Calculated properties

[TM] ZnPb3Si2 [No. 224] (remark: doubtful: the cell and its end members may not have kept one structure): mixing energy relative to Zn2Si and Pb2Si in the Fm-3m structure = 154.3 meV atom⁻¹
[WC] Zn5Pb3Si4 [No. 215] (remark: doubtful: the cell and its end members may not have kept one structure): mixing energy relative to Zn2Si and Pb2Si in the Fm-3m structure = 143.4 meV atom⁻¹
[WC] ZnPbSi [No. 216]: mixing energy relative to Zn2Si and Pb2Si in the Fm-3m structure = 161.8 meV atom⁻¹